{"compound": "amorphous In-Ga-Zn oxide (In:Ga:Zn = 5:1:6)", "system": "In atom (bonded to 6 O at 2.13 to 2.27 Å) (the lower in coupling of 2 such), defect-free, quenched sample 1", "method": "DFT (r2SCAN)", "remark": "such values missed their lab check, which had only other elements; a learned potential made the glass", "quadrupole coupling C_Q of ¹¹⁵In [MHz]": -93, "field-gradient asymmetry η": 0.35}
{"compound": "InGaZnO4 (amorphous, low density, 5.53 g/cm³)", "system": "In atom (bonded to 5 O; 3.96 Å from the defect) at an O vacancy holding one H (charge +1; as H on metal; the missing O was bonded to 1 In and 2 Zn; nearest metals Zn at 1.5 Å, Zn at 1.6 Å, In at 2.5 Å, Ga at 2.9 Å and Zn at 3.4 Å)", "method": "HSE06 on r²SCAN geometries", "remark": "such values missed their lab check, which had only other elements; a learned potential made the glass", "quadrupole coupling C_Q of ¹¹⁵In [MHz]": 210}
{"compound": "amorphous In-Ga-Zn oxide (In:Ga:Zn = 3:1:2)", "system": "In atom (bonded to 6 O at 2.14 to 2.39 Å), defect-free, quenched sample 6", "method": "r²SCAN with semicore states", "remark": "such values missed their lab check, which had only other elements; a learned potential made the glass", "quadrupole coupling C_Q of ¹¹⁵In [MHz]": 190}
{"compound": "a-InGaZnO (In:Ga:Zn = 4:1:1)", "system": "In atom (bonded to 5 O at 2.10 to 2.22 Å), quenched, defect-free, sample ID 4", "method": "DFT (r2SCAN)", "remark": "such values missed their lab check, which had only other elements; a learned potential made the glass", "quadrupole coupling C_Q of ¹¹⁵In [MHz]": 331, "field-gradient asymmetry η": 0.07}
{"compound": "amorphous In-Ga-Zn oxide (In:Ga:Zn = 10:1:1)", "system": "In atom (bonded to 6 O; 2.71 Å from the defect) at interstitial H (charge +1; as a hydroxyl; nearest metals In at 2.5 Å, In at 2.6 Å, In at 2.7 Å, In at 2.9 Å and In at 3.1 Å)", "method": "DFT (r2SCAN)", "remark": "such values missed their lab check, which had only other elements; a learned potential made the glass; includes a lasting rearrangement of the glass", "quadrupole coupling C_Q of ¹¹⁵In [MHz]": -324, "field-gradient asymmetry η": 0.85}
{"compound": "a-InGaZnO (In:Ga:Zn = 4:2:3)", "system": "In atom (bonded to 6 O and 1 H; to 6 O without the defect; 2.38 Å from the defect) at interstitial H (charge -1; as H on metal; nearest metals In at 1.7 Å, In at 2.4 Å, In at 3.1 Å, Zn at 3.3 Å and Zn at 3.6 Å)", "method": "HSE06 on r²SCAN geometries", "remark": "such values missed their lab check, which had only other elements; a learned potential made the glass; usually not the lowest form at this charge", "quadrupole coupling C_Q of ¹¹⁵In [MHz]": -337}
{"compound": "glassy In2O3", "system": "In atom (bonded to 5 O at 2.09 to 2.16 Å), quenched, defect-free, sample ID 4", "method": "HSE06 on r²SCAN geometries", "remark": "such values missed their lab check, which had only other elements; a learned potential made the glass", "quadrupole coupling C_Q of ¹¹⁵In [MHz]": 238}
{"compound": "amorphous In-Ga-Zn oxide (In:Ga:Zn = 2:1:2)", "system": "In atom (bonded to 6 O; 3.59 Å from the defect) at an O vacancy holding two H (charge 0; as two H on metals; the missing O was bonded to 3 In and 1 Ga; nearest metals Ga at 1.9 Å, In at 2.3 Å, In at 2.6 Å, In at 2.6 Å and Ga at 3.3 Å)", "method": "LAK on r²SCAN geometries", "remark": "such values missed their lab check, which had only other elements; a learned potential made the glass; the sign means little, as η is near 1", "quadrupole coupling C_Q of ¹¹⁵In [MHz]": 117}
{"compound": "amorphous In-Ga-Zn oxide (In:Ga:Zn = 1:1:2)", "system": "In atom (bonded to 5 O; to 6 O without the defect; 3.95 Å from the defect) at an O vacancy (charge +2; the missing O was bonded to 1 In, 1 Ga and 2 Zn; nearest metals Zn at 2.4 Å, In at 2.4 Å, Zn at 2.6 Å, Ga at 2.8 Å and Ga at 3.6 Å)", "method": "HSE06 on r²SCAN geometries", "remark": "such values missed their lab check, which had only other elements; a learned potential made the glass; includes a lasting rearrangement of the glass", "quadrupole coupling C_Q of ¹¹⁵In [MHz]": -204}
{"compound": "amorphous In-Ga-O with In:Ga = 1:1", "system": "In atom (bonded to 5 O; 3.21 Å from the defect) at interstitial H (charge +1; as a hydroxyl; nearest metals Ga at 2.4 Å, In at 2.6 Å, In at 2.6 Å, In at 2.9 Å and In at 3.2 Å)", "method": "HSE06 on r²SCAN geometries", "remark": "such values missed their lab check, which had only other elements; a learned potential made the glass", "quadrupole coupling C_Q of ¹¹⁵In [MHz]": -185}
{"compound": "a-InGaZnO (In:Ga:Zn = 1:3:2)", "system": "In atom (bonded to 6 O; to 5 O without the defect; 3.81 Å from the defect) at an O vacancy holding one H (charge +1; as H on metal; the missing O was bonded to 2 Ga and 1 Zn; nearest metals Ga at 1.7 Å, Zn at 1.9 Å, Ga at 2.1 Å, Ga at 2.9 Å and In at 3.5 Å)", "method": "DFT (r2SCAN)", "remark": "such values missed their lab check, which had only other elements; a learned potential made the glass", "quadrupole coupling C_Q of ¹¹⁵In [MHz]": 174, "field-gradient asymmetry η": 0.83}
{"compound": "a-InGaZnO (In:Ga:Zn = 1:1:4)", "system": "In atom (bonded to 6 O; 3.76 Å from the defect) at interstitial H (charge -1; as a hydroxyl; nearest metals In at 2.5 Å, Zn at 2.7 Å, Zn at 2.7 Å, Zn at 2.7 Å and Zn at 2.7 Å)", "method": "HSE06 on r²SCAN geometries", "remark": "such values missed their lab check, which had only other elements; a learned potential made the glass; metals trap two of the electrons, and in HSE06 such forms are almost never as stable as charge +1; includes a lasting rearrangement of the glass", "quadrupole coupling C_Q of ¹¹⁵In [MHz]": 112}
{"compound": "amorphous In-Zn-O with In:Zn = 1:3", "system": "In atom (bonded to 4 O; to 5 O without the defect; 2.46 Å from the defect) at an O vacancy holding two H (charge +2; as one H on metal and a hydroxyl; the missing O was bonded to 2 In and 2 Zn; nearest metals Zn at 1.8 Å, Zn at 2.3 Å, In at 2.5 Å, In at 2.6 Å and Zn at 2.8 Å)", "method": "HSE06 on r²SCAN geometries", "remark": "such values missed their lab check, which had only other elements; a learned potential made the glass", "quadrupole coupling C_Q of ¹¹⁵In [MHz]": -158}
{"compound": "amorphous In-Ga-Zn oxide (In:Ga:Zn = 3:1:1)", "system": "In atom (neighbours O at 2.03, 2.04, 2.08 and 2.12 Å; nearest metal In at 3.22 Å; 2.35 Å from the defect) at an O vacancy (charge +2; the missing O was bonded to 4 In; nearest metals In at 2.4 Å, Ga at 2.4 Å, In at 2.6 Å, In at 2.7 Å and In at 2.7 Å)", "method": "HSE06 on r²SCAN geometries", "remark": "such values missed their lab check, which had only other elements; a learned potential made the glass; the structure isn't a minimum in HSE06; the sign means little, as η is near 1", "quadrupole coupling C_Q of ¹¹⁵In [MHz]": 287, "field-gradient asymmetry η": 0.98}
{"compound": "amorphous In-Ga-O with In:Ga = 2:1", "system": "In atom (bonded to 5 O at 2.02 to 2.22 Å), quenched, defect-free, sample ID 1", "method": "LAK on r²SCAN geometries", "remark": "such values missed their lab check, which had only other elements; a learned potential made the glass", "quadrupole coupling C_Q of ¹¹⁵In [MHz]": 282}
{"compound": "a-InGaZnO (In:Ga:Zn = 2:1:1)", "system": "In atom (bonded to 5 O at 2.07 to 2.24 Å), quenched, defect-free, sample ID 6", "method": "r²SCAN with semicore states", "remark": "such values missed their lab check, which had only other elements; a learned potential made the glass", "quadrupole coupling C_Q of ¹¹⁵In [MHz]": 181}